{"formula": "K2LiScI2Br4", "sg": "I4/m", "xc": "PBEsol", "static ε_r": 12.0}
{"formula": "Al5N2As2Sb", "sg": "R3m, #160", "xc": "PET-OMAD-S (machine-learned potential)", "elastic constant C44 [GPa]": 23.45, "ν_VRH": 0.380, "polycrystalline P-wave velocity [km/s]": 5.302, "aggregate shear-wave velocity V_S [km/s]": 2.330, "Debye temperature from elastic constants [K]": 298.0}